Calculated properties

Zn incorporated on the B sublattice in SrYBS4 (P21/m) (sublattice concentration 1/4) was studied in PBEsol, where its substitution energy equals 0.72 eV.

Within r2SCAN, a neutral $\mathrm{V_{In}}$ center (site 1 of 5) in In$_5$GaAs$_3$Sb$_3$ (Cm) (36-atom supercell, elemental reference states) (remark: doubtful) is found to have a formation energy of 2.62 eV.

IrB (Pnma) was studied in LDA, where its density of states within about 0.2 eV of the Fermi level equals 0.118 states/eV per atom.

Within HISS, NbV$_5$W$_4$ (P4/mmm) is found to have a density of states within about 0.2 eV of the Fermi level of 0.849 states/eV per atom.

γ′-Ni$_3$Al was studied in PBEsol (remark: doubtful: the average over energy may be far from the value at the Fermi level itself, and can even change the other way), where its spin polarisation near the Fermi level equals -24.41 %.

Within PBEsol, the (100) surface of La3Co (Pnma) (6.9 Å film) is found to have a surface energy of 0.98 J/m2.

A neutral $\mathrm{In_{Bi}}$ center in Au$_3$InSnBi (R3) (supercell of 24 atoms) was studied in LDA, where its density of states within about 0.4 eV of the Fermi level equals 0.422 states/eV per atom.

A $\mathrm{Sn_{Al}}$ center (11-fold site) in ε-Fe$_5$Al$_8$ (substitution level 1/16) was studied in HSE06, where its density of states within about 0.4 eV of the Fermi level equals 0.299 states/eV per atom, its spin polarisation near the Fermi level equals -12.53 %, its net spin moment of the cell equals 21.43 μB and its largest spin moment on one atom equals 2.827 μB.

Within HSE06, SrAu$_3$Ga (P4/nmm) is found to have a density of states within about 0.4 eV of the Fermi level of 0.277 states/eV per atom.

Within r2SCAN+rVV10, the (110) surface of TiVCoAl (F$\bar{4}$3m) (slab thickness = 8.4 Å) (remark: doubtful) is found to have a surface energy of 2.62 J/m2.

Within vdW-DF-cx, ZrTiC (C2/m) is found to have a density of states within about 0.2 eV of the Fermi level of 0.641 states/eV per atom.

A neutral $\mathrm{In_{i}}$ center in CsInBr$_3$ (R$\bar{3}$) (30-atom supercell, elemental reference states) was studied in HSE06 (remark: doubtful: it includes the strain energy of another functional's geometry), where its formation energy equals 1.33 eV.